DFT results

## hexagonal Cu₂Si (No. 189), (10-10) slab, d_slab = 9.9 Å
DFT-r2SCAN results
density of states N(E) averaged over approximately EF ± 0.2 eV: 0.292 states/eV per atom

## rhombohedral GaCdAsS (No. 160), (11-20) slab, d_slab = 4.0 Å
DFT-r2SCAN results
CBM depth below vacuum: 3.34 eV

## orthorhombic Ga₂SnO₄ (No. 40), neutral vacant Sn site, vs. pure elements, 42 atoms/cell
DFT-HSE06 results
defect formation enthalpy ΔHf: 4.05 eV

## hexagonal Mn₂Ge (No. 194), Ga dopant on a Mn site (11-fold site), 1 in every 24 substituted
r2SCAN+rVV10 results
density of states N(E) averaged over approximately EF ± 0.4 eV: 0.553 states/eV per atom
near-EF spin polarization: -27.74 %
total spin moment ms of the cell: 74.51 μ_B
largest atomic spin magnetic moment: 3.572 μ_B

## tetragonal NiPdLaSb₂ (No. 129), (100) slab, d_slab = 9.1 Å
DFT-HSE06 results
remark: doubtful: it includes the strain energy of another functional's geometry
specific surface energy: 0.90 J m⁻²

## orthorhombic Ga₆PtNi₃La (No. 38)
DFT-PBEsol results
density of states N(E) averaged over approximately EF ± 0.4 eV: 0.405 states/eV per atom
highest Γ-point phonon frequency of the simulation cell: 235.3 cm-1
mixing energy relative to LaPt₄Ga₆ and LaNi₄Ga₆ in the P-6m2 structure: -3.114 meV per atom

## MoCoNi2Si5 (Imm2), (100) surface, 3.8 Å film
DFT (LDA) results
work function Φ: 4.85 eV

## monoclinic Al₂Ga₂AsSb₃ (No. 8), neutral Ga-on-Sb antisite defect (site 6 of 6), vs. pure elements, 48 atoms/cell
MS0 results
remark: doubtful: it includes the strain energy of another functional's geometry
defect formation enthalpy ΔHf: 2.14 eV

## tetragonal Al₂Pt₅Mg (No. 139)
DFT-r2SCAN results
a: 4.031 Å
c-axis lattice parameter: 14.60 Å
crystal density: 14.76 g/cm^3
average nearest-neighbor distance: 2.643 Å
closest atom–atom distance: 2.574 Å

## tetragonal Ti₄Zr (No. 87), (101) slab, d_slab = 10.5 Å
DFT-PBEsol results
work function Φ: 3.67 eV

## rhombohedral Ta₂WV₂C₅ (No. 160), neutral vacant C site (site 3 of 5), periodic cell with 40 atoms
DFT-r2SCAN results
remark: doubtful: the cells may differ in a second way, such as a distortion that only some of them made, so their differences needn't come from the stated change
density of states N(E) averaged over approximately EF ± 0.4 eV: 0.442 states/eV per atom

## BaMg4GeSi2 (P4/mmm), neutral Ba vacancy, 32-atom cell
mBEEF results
density of states N(E) averaged over approximately EF ± 0.4 eV: 0.222 states/eV per atom

## hexagonal NbTa₂ZrN₄ (No. 187), (11-20) slab, d_slab = 7.5 Å
DFT-HSE06 results
work function Φ: 4.01 eV

## trigonal La₂Mg₆Si₃ (No. 157)
DFT-r2SCAN results
a: 8.213 Å
c-axis lattice parameter: 4.354 Å

## tetragonal InTa₄ (No. 87), (001) slab, d_slab = 6.9 Å
N12-SX results
remark: doubtful: it includes the strain energy of another functional's geometry
specific surface energy: 2.83 J m⁻²

## tetragonal AgPtZr₄ (No. 123), neutral Zr-on-Ag antisite defect, vs. pure elements, 24 atoms/cell
BEEF-vdW results
remark: doubtful: it includes the strain energy of another functional's geometry
defect formation enthalpy ΔHf: 0.82 eV

## RhF3 (Fd-3m), Br substituting for F, 1 in 24
DFT-HSE06 results
remark: doubtful: two programs disagree under PBEsol
substitution energy: 1.87 eV

## delafossite GaCuO₂, Ru dopant on a Ga site, dopant: Ru, 14.3%
DFT-PBEsol results
calculated energy gap between occupied and unoccupied states: 0.101 eV

## LiGeBiTe3 (P3m1), (11-20) surface, 8.5 Å film
LAK results
remark: doubtful: it includes the strain energy of another functional's geometry
specific surface energy: 0.12 J m⁻²

## monoclinic Al₆CuRu₅ (No. 12)
AM05 results
density of states N(E) averaged over approximately EF ± 0.4 eV: 0.564 states/eV per atom

## tetragonal perovskite HfSrO₃, Mo dopant on a Sr site, 1 in every 8 substituted
DFT-PBEsol results
total spin moment ms of the cell: 4 μ_B
largest atomic spin magnetic moment: 2.536 μ_B

## Y4Cu4O4SeS3 (I4mm)
DFT-HSE06 results
CBM effective mass: 0.33 m_e

## CoNi2Sn4 (C2/m), (001) surface, 5.0 Å film
DFT-r2SCAN results
average nearest-neighbor distance: 2.534 Å
extent of the slab's atomic coordinates along the surface normal: 2.779 Å
closest atom–atom distance: 2.525 Å

## cubic Al₁₂V (No. 204), Hg dopant on an Al site, 1 in every 24 substituted
r2SCAN+SOC results
density of states N(E) averaged over approximately EF ± 0.4 eV: 0.505 states/eV per atom

## YTi2Ru3 (P4/mmm)
BLYP results
density of states N(E) averaged over approximately EF ± 0.2 eV: 0.385 states/eV per atom

## Sr2CaPd4In3 (C222), Y substituting for Sr, 1 in 6
AM05 results
density of states N(E) averaged over approximately EF ± 0.4 eV: 0.568 states/eV per atom

## trigonal Al₂CuCo₃ (No. 156)
DFT-PBEsol results
bulk modulus B0: 151 GPa

## triclinic Sn₂Ge₅Si₉ (No. 1), neutral vacant Si site (site 2 of 9), vs. pure elements, 32 atoms/cell
TPSS results
remark: doubtful: it includes the strain energy of another functional's geometry
defect formation enthalpy ΔHf: 1.34 eV

## ZrSiO4 (I41/amd), Na substituting for Si, 1 in 6
r2SCAN+D3(BJ)-ATM results
substitution energy: 12.16 eV

## YTaN2O (Pnma)
DFT-PBEsol results
Voigt–Reuss–Hill shear modulus: 129.2 GPa
aggregate Young's modulus Y (VRH): 327.2 GPa
Voigt-Reuss-Hill Poisson ratio ν_VRH: 0.266
polycrystalline longitudinal sound velocity: 6.857 km s⁻¹
S-wave velocity of the polycrystalline material: 3.871 km s⁻¹

## orthorhombic SnCdTlKTe₄ (No. 23)
DFT-HSE06 results
calculated minimum direct band gap: 1.925 eV
hole eff. mass (directional harmonic avg.): 0.655 m_e

## monoclinic PtNiIr₁₆ (No. 12)
DFT-r2SCAN results
density of states N(E) averaged over approximately EF ± 0.4 eV: 0.999 states/eV per atom
mixing energy relative to Ir₈Pt and Ir₈Ni in the I4/mmm structure: 0.386 meV per atom